Simulation summary

We ran r2SCAN meta-GGA on AgAu8Ge2 in C2/m and found that its electric field gradient V_zz at Ag is 1.99 ×10²¹ V/m², its quadrupole asymmetry parameter for silver is 0.57, its electric field gradient V_zz at Ge is -9.21 ×10²¹ V/m², its quadrupole asymmetry parameter for germanium is 0.44, its magnitude of the Ge quadrupole coupling constant is 43.7 MHz and its highest nuclear quadrupole resonance frequency of germanium is 7.16 MHz.
We ran r2SCAN meta-GGA on Mg2Ag5Sn2 in #38 and found that its electric field gradient V_zz at Mg is -0.34 ×10²¹ V/m², its quadrupole asymmetry parameter for magnesium is 0.94, its magnitude of the Mg quadrupole coupling constant is 1.64 MHz and its highest nuclear quadrupole resonance frequency of magnesium is 0.437 MHz.
We ran r2SCAN meta-GGA on Li3Cd2RhO6 in #12 and found that its electric field gradient V_zz at Cd is 4.86 ×10²¹ V/m², its quadrupole asymmetry parameter for cadmium is 0.28, its electric field gradient V_zz at Rh is 3.00 ×10²¹ V/m² and its quadrupole asymmetry parameter for rhodium is 0.56.
When Sr2AgBiS4 in P2/m is calculated with r2SCAN+rVV10, the electric field gradient V_zz at Ag is 2.84 ×10²¹ V/m², the quadrupole asymmetry parameter for silver is 0.20, the electric field gradient V_zz at Bi is -20.0 ×10²¹ V/m², the quadrupole asymmetry parameter for bismuth is 0.06, the magnitude of the Bi quadrupole coupling constant is 204 MHz and the highest nuclear quadrupole resonance frequency of bismuth is 34.0 MHz.